* CCHCCHO(ads) → CCHCCO(ads) + H(ads) on the Ru(10-15) surface: RPBE//rev-vdW-DF2 forward barrier E$_a$,fwd, referenced to the adsorbed reactant 1.20 eV
* MoI$_3$(ads) → MoI$_2$(ads) + I(ads) on the Mo(111) surface: optB88-vdW//rev-vdW-DF2 (remark: the same calculation in rev-vdW-DF2 missed its lab check) forward barrier E$_a$,fwd, referenced to the adsorbed reactant 0.32 eV